α-cristobalite SiO2(101) surface with 4.9 single silanols/nm², etch step (*O)2SiF2 + HCl(g) + NH3(g) → (*O)SiClF2 + *OH + NH3(g) (HCl breaking the Si-O back bond, with NH3 as the proton's relay; once the site has reacted with 1 HF), 1.63 nm² slab model by rev-vdW-DF2//r2SCAN+rVV10 (remark: not checked against measurements; a proton is already shared or passed in the adsorbed state) => coadsorption energy E_coads of both reactant molecules (negative = bound) -1.84 eV